Simulation summary

With LDA on r2SCAN+rVV10 geometries, we obtain for a freestanding (001) film of orthorhombic TiO<sub>2</sub> (brookite, space group Pbca) with a thickness of 5 cation layers (Miller indices referred to a 9.2 × 5.4 × 5.1 Å cell, clean surface) (remark: not checked against measurements; these methods wrongly put other TiO2 phases below rutile) an energy relative to the bulk rutile (P42/mnm) phase of 382.9 meV per cation and an energy of the crystal that it was cut from relative to the bulk rutile (P42/mnm) phase of -31.7 meV per cation.